Computed values

As-vacancy defect near the Al2O3–In0.5Ga0.5As(001) (cation-terminated) interface, 4.9 Å into the In0.5Ga0.5As from interface 1, the upper cation-terminated (001) face of In0.5Ga0.5As against Al2O3; TASK (remark: one site in one model; shallow levels aren't counted; includes a wider rearrangement of the stack); thermodynamically stable charge state for E_F at the In0.5Ga0.5As valence band maximum: 1 e; favored charge state under n-type-limit conditions, E_F = E_C of In0.5Ga0.5As: -1 e